Computed values

| Compound | System | Theory | Remark | Reaction energy per molecule relative to the uncoated surface and gas-phase molecules (negative = favorable) [eV] |
|---|---|---|---|---|
| Ir(111) (clean surface) | ordered monolayer of the carboxylic acid C3H6O2 (R-COOH → RCOO* + ½ H2, R = ethyl), surface density 5.24 molecules per nm², 1 in each cell | r2SCAN+rVV10 on rev-vdW-DF2 geometries | not checked against measurements; a thicker slab probably binds a little more strongly | -1.15 |